DFT results

compound	space group	case	theory	remark	mean distance from the Sn site to its first shell of neighbours [Å]
Sn4SSeTe2	Pm, no. 6	-	rVV10	-	2.880
Sn2STe	Pm, no. 6	-	PBEsol	-	2.704
AgSbSn2O6	R3, no. 146	-	PBE	doubtful: the result may have an error that comes from the set-up or the analysis	2.087
Sn3GeO8	I-42m	on the lattice of Zr3GeO8	PBE	doubtful: the result may have an error that comes from the set-up or the analysis	2.133
Sn2CGe	P3m1, no. 156	-	PBE	doubtful: the result may have an error that comes from the set-up or the analysis	2.419